(101)-oriented Nb3Al2 surface (P4/mbm, tetragonal) by r²SCAN → work function Φ 3.88 eV
CoIrBe2 (Fm-3m), (331) surface by r²SCAN → surface energy γ 2.59 J m-2